Task: estimate the r2SCAN result for Cr8Rh [I4/mmm].
Answer: calculated bandgap energy 0.00 eV

Q: What does HSE06@PBE give for the (100) surface plane of Al1 Ga2 P3 [C2] (11.6 Å thick layer)?
A: The calculated bandgap energy is 1.90 eV.